Calculated properties

Calculations on a sheet of CaS2C2O6F6 (space group R-3) (2 layers) with r2SCAN+D4 yield an ionization potential of 8.4 eV.

Calculations on the neutral C interstitial in Ga$_{3}$Se$_{4}$ (space group No. 215) (Se-rich environment, 28 atoms per supercell) with PET-OMat-S (machine-learned potential) yield a defect formation energy of 2.5 eV.

Calculations on the (001) surface of LaRhSn2 (space group Cmcm) (9.2 Å film) with HSE06 hybrid DFT yield a density of states within about 0.2 eV of the Fermi level of 0.498 states/eV per atom.

Calculations on a neutral P vacancy in CaAg4P2 (space group Cmmm) (35-atom cell) with r2SCAN meta-GGA yield a density of states within about 0.4 eV of the Fermi level of 0.228 states/eV per atom.